Computed values

[r2SCAN+D4] AlSbI6 [C2/m]: position of the highest-frequency Sb-121 NQR line = 78.4 MHz
[r2SCAN+rVV10] AuCu3-type ThSn3, spin-unpolarized: E_f = -0.47 eV per atom